Simulation summary

We ran ωB97X-D3(BJ) on the product-side complex on the gas-phase ligand-exchange pathway from AlF₃ + AlCl₃ to AlClF₂ + AlCl₂F (spin singlet) and found that its S_rel (298 K, 1 bar, separated reactants as zero) is -161.2 J/(mol K), its additional inter-reactant F–Al bond distance is 1.81 angstrom, its Mayer bond order (MBO) of the additional F–Al bond linking the reactants is 0.62 and its net charge of the first reactant fragment from Hirshfeld population analysis is 0.01 e.
We ran ωB97X-D3(BJ) on the reactant complex of the gas-phase oxidative addition Ir(acac)(CO) + N2H4 → Ir(acac)(NH2)2(CO) (singlet; acac: acetylacetonate) and found that its S_rel (298 K, 1 bar, separated reactants as zero) is -168.1 J/(mol K) and its net charge of the first reactant fragment from Hirshfeld population analysis is -0.29 e.
When the product complex of the gas-phase abstraction MoF6 + CH3 → MoF5 + CH3F (doublet) is calculated with ωB97X-D3(BJ), the S_rel (298 K, 1 bar, separated reactants as zero) is -96.8 J/(mol K), the net charge of the first reactant fragment from Hirshfeld population analysis is -0.24 e and the excess of spin-up over spin-down electrons on the first reactant's atoms is 1.00.
When the reactant complex of the gas-phase abstraction Ru(cymene)(tmm) + CH3 → Ru(cyclo[C(C(CH3)2)CHCHC(CH3)CHCH])(tmm) + CH4 (doublet; cymene: p-cymene, tmm: trimethylenemethane) is calculated with ωB97X-D3(BJ), the S_rel (298 K, 1 bar, separated reactants as zero) is -98.8 J/(mol K), the net charge of the first reactant fragment from Hirshfeld population analysis is -0.02 e and the excess of spin-up over spin-down electrons on the first reactant's atoms is 0.04.
When the reactant complex of the gas-phase reaction Si(CH3)3(N(CH3)2) + B(OH)(OSiH3)2 → Si(CH3)3(OB(OSiH3)2) + HN(CH3)2 (singlet; second reactant: a molecular model of boron's hydroxyl; surface modeled: silica) is calculated with ωB97X-D3(BJ), the S_rel (298 K, 1 bar, separated reactants as zero) is -172.7 J/(mol K) and the net charge of the first reactant fragment from Hirshfeld population analysis is 0.14 e.
When the gas-phase adduct of WCl₅ with CH₃OH preceding protonolysis to W(CH₃O)Cl₄ and HCl (spin doublet) is calculated with ωB97X-D3(BJ), the S_rel (298 K, 1 bar, separated reactants as zero) is -151.0 J/(mol K), the net charge of the first reactant fragment from Hirshfeld population analysis is -0.25 e and the excess of spin-up over spin-down electrons on the first reactant's atoms is 0.98.
When the reactant complex of the gas-phase reaction Hf(CH3O)(MeCp)2(CH3) + C6H5OH → Hf(OC6H5)(MeCp)2(CH3) + CH3OH (singlet; second reactant: a molecular model of a phenolic hydroxyl; surface modeled: an oxidised carbon mask, or a resist) is calculated with ωB97X-D3(BJ), the S_rel (298 K, 1 bar, separated reactants as zero) is -186.7 J/(mol K) and the net charge of the first reactant fragment from Hirshfeld population analysis is 0.08 e.
We ran ωB97X-D3(BJ) on the reactant complex of the gas-phase reaction Hf(CH3O)(MeCp)2(CH3) + C6H5OH → Hf(OC6H5)(CH3O)(MeCp)2 + CH4 (singlet; second reactant: a molecular model of a phenolic hydroxyl; surface modeled: an oxidised carbon mask, or a resist) and found that its S_rel (298 K, 1 bar, separated reactants as zero) is -189.3 J/(mol K) and its net charge of the first reactant fragment from Hirshfeld population analysis is 0.10 e.
We ran ωB97X-D3(BJ) on an intermediate of the gas-phase ligand exchange MoF6 + BCl3 → MoClF5 + BCl2F (singlet, with both the old and the new bonds) and found that its S_rel (298 K, 1 bar, separated reactants as zero) is -155.5 J/(mol K) and its net charge of the first reactant fragment from Hirshfeld population analysis is 0.12 e.
When an intermediate in the insertion HfF₄(g) + SiH₂(g) → Hf(SiH₂F)F₃(g) (singlet spin state, old bonds retained alongside the new) is calculated with ωB97X-D3(BJ), the S_rel (298 K, 1 bar, separated reactants as zero) is -144.9 J/(mol K), the additional inter-reactant Hf–H bond distance is 2.18 angstrom, the Mayer bond order (MBO) of the additional Hf–H bond linking the reactants is 0.23 and the net charge of the first reactant fragment from Hirshfeld population analysis is -0.08 e.
We ran ωB97X-D3(BJ) on the reactant complex of the gas-phase reaction CoCp(CO)2 + Si(OH)(NH2)3 → Co(OSi(NH2)3)(CO)2 + CpH (singlet; second reactant: a molecular model of a silanol on nitride; surface modeled: silicon nitride) and found that its S_rel (298 K, 1 bar, separated reactants as zero) is -179.5 J/(mol K) and its net charge of the first reactant fragment from Hirshfeld population analysis is 0.08 e.
When the reactant complex of the gas-phase reaction HfCpCl3 + Si(NH2)3 → HfCpCl2 + SiCl(NH2)3 (doublet; second reactant: a molecular model of a K centre, which is a threefold Si with an unpaired electron; surface modeled: silicon nitride) is calculated with ωB97X-D3(BJ), the S_rel (298 K, 1 bar, separated reactants as zero) is -217.1 J/(mol K), the additional inter-reactant Hf–N bond distance is 2.39 angstrom, the net charge of the first reactant fragment from Hirshfeld population analysis is -0.33 e and the excess of spin-up over spin-down electrons on the first reactant's atoms is 0.03.
When the reactant complex of the gas-phase ligand exchange MoBr4 + SiH2Cl2 → MoBr3Cl + SiH2BrCl (triplet) is calculated with ωB97X-D3(BJ), the S_rel (298 K, 1 bar, separated reactants as zero) is -148.9 J/(mol K), the net charge of the first reactant fragment from Hirshfeld population analysis is -0.12 e and the excess of spin-up over spin-down electrons on the first reactant's atoms is 1.98.
When the post-reaction complex of the silylation Pt(CH₂CHCH₂)₂ + SiH₄ → Pt(CH₂CHCH₂)(SiH₃) + CH₃CHCH₂ in the gas phase (spin singlet) is calculated with ωB97X-D3(BJ), the S_rel (298 K, 1 bar, separated reactants as zero) is -125.5 J/(mol K), the d(C–Si) of the shorter extra bond linking the two reactants is 2.93 angstrom, the MBO(C–Si) for the shorter additional inter-reactant bond is 0.17, the r(C-Si) for the longer additional inter-reactant bond is 2.96 angstrom, the Mayer BO (C-Si, longer additional reactant–reactant bond) is 0.13 and the net charge of the first reactant fragment from Hirshfeld population analysis is 0.14 e.
When the gas-phase adduct of RhCl(CO)₂ with HI preceding protonolysis to RhI(CO)₂ and HCl (spin singlet) is calculated with ωB97X-D3(BJ), the S_rel (298 K, 1 bar, separated reactants as zero) is -140.4 J/(mol K) and the net charge of the first reactant fragment from Hirshfeld population analysis is -0.23 e.
We ran ωB97X-D3(BJ) on the pre-reaction complex of the gas-phase ligand exchange PtCl₂(CO)₂ + AlI₃ → PtClI(CO)₂ + AlClI₂ (spin singlet) and found that its S_rel (298 K, 1 bar, separated reactants as zero) is -171.9 J/(mol K) and its net charge of the first reactant fragment from Hirshfeld population analysis is 0.31 e.